Computed values

DFT-r2SCAN gives Ba2PdTiO6 (Fm-3m) a net magnetization of 0.0 μB per atom.
r²SCAN+rVV10 predicts that BeTeCl₂ (I-4m2) has a net magnetization of 0.0 μB per atom.
DFT-r2SCAN predicts that Sr₂PtCuAs₂ (P-6m2) has a net magnetization of 0.0 μB per atom.
DFT-r2SCAN predicts that Al6Si4Sb (R-3c) has a net magnetization of 0.0 μB per atom.
DFT-r2SCAN gives LuH (P-3m1) a net magnetization of 0.0 μB per atom.
r²SCAN+rVV10 gives lead(II) chloride (P-62m) a net magnetization of 0.0 μB per atom.
DFT-r2SCAN predicts that LiTaOF₄ (P4/n) has a net magnetization of 0.0 μB per atom.
r²SCAN+rVV10 gives TlSrBiCl₆ (Imm2) a net magnetization of 0.0 μB per atom.
r²SCAN+rVV10 predicts that Cs₃ZnH₅ (I4/mcm) has a net magnetization of 0.0 μB per atom.
DFT-r2SCAN predicts that PmTmMg₂ (Fm-3m) (remark: 4f moments left out) has a net magnetization of 0.0 μB per atom.
r²SCAN+rVV10 gives thallium tantalum selenide (I-43m) a net magnetization of 0.0 μB per atom.
DFT-r2SCAN gives Ra₂LuSbO₆ (Fm-3m) a net magnetization of 0.0 μB per atom.
DFT-r2SCAN gives Na₁₁Lu₅C₂P₂ (P-3m1) a net magnetization of 0.0 μB per atom.
DFT-r2SCAN predicts that Nb3Hg (Pm-3n) (remark: the magnetic order is undecided) has a net magnetization of 0.2 μB per atom.
r²SCAN+rVV10 gives Na₂BaCu₃P₃ (P-6m2) a net magnetization of 0.0 μB per atom.
r²SCAN+D4 predicts that MoO₃·H₂O (Ama2) has a net magnetization of 0.0 μB per atom.
DFT-r2SCAN predicts that Ti₃Be₂B₄C₂ (P-3m1) has a net magnetization of 0.0 μB per atom.
r²SCAN+rVV10 predicts that Mg₂ScTaO₆ (P-1) has a net magnetization of 0.0 μB per atom.
r²SCAN+rVV10 predicts that Cs₂BaHg₂F₄ (C2/m) has a net magnetization of 0.0 μB per atom.
DFT-r2SCAN predicts that YAgSn₂ (P4/mmm) has a net magnetization of 0.0 μB per atom.
DFT-r2SCAN predicts that Fe3CuN (Pm-3m) has a net magnetization of 1.6 μB per atom.
DFT-r2SCAN gives PdAuPb2 (P-3m1) a net magnetization of 0.0 μB per atom.
DFT-r2SCAN predicts that Hf₃Zr₃PdBi₂ (P-62m) has a net magnetization of 0.0 μB per atom.
r²SCAN+rVV10 gives Br3F (Cm) a net magnetization of 0.0 μB per atom.
DFT-r2SCAN predicts that Na₁₁Hg₂Cd₂ (C222) has a net magnetization of 0.0 μB per atom.
DFT-r2SCAN predicts that LiNi₂P₂ (I4/mmm) has a net magnetization of 0.0 μB per atom.
r²SCAN+rVV10 predicts that Sc₂HfSe₄ (C2/m) has a net magnetization of 0.0 μB per atom.
r²SCAN+rVV10 gives rhombohedral lead scandium niobate (R3m) a net magnetization of 0.0 μB per atom.
r²SCAN+rVV10 gives Bi5F (I-4m2) a net magnetization of 0.0 μB per atom.
rev-vdW-DF2 predicts that rhombohedral cesium lead fluoride has a net magnetization of 0.0 μB per atom.
rev-vdW-DF2 predicts that tin(II) bromide iodide (P2₁/c) has a net magnetization of 0.0 μB per atom.
DFT-r2SCAN predicts that Li₃MgPt₂Ge₂ (R3m) has a net magnetization of 0.0 μB per atom.